Computed values

We ran revPBE on B20 FeSi and found that its net magnetic moment μ is 0.0 μ_B/atom. In experiments on FeSi (phase not stated), the saturation moment per atom is 0.1 μB (5 K, disordered alloy, per Fe atom, magnetisation measurements).
We ran rev-vdW-DF2 on GdFe3(BO3)4 (space group R32) (remark: in its own antiferromagnetic order) and found that its net magnetic moment μ is 0.0 μ_B/atom.
We ran B3LYP on CrP4 (space group #15) (remark: in its own antiferromagnetic order) and found that its net magnetic moment μ is 0.0 μ_B/atom.
We ran HSE06 on cubic Laves phase LaRu2 and found that its net magnetic moment μ is 0.6 μ_B/atom.